Simulation summary

At the PBE0 level, FrCsKLaI₆ in No. 216 (remark: doubtful: the cell and its end members may not have kept one structure) shows an enthalpy of mixing ΔH_mix from the Fm-3m end members Fr₂KLaI₆ and Cs₂KLaI₆ of 0.004 meV per atom.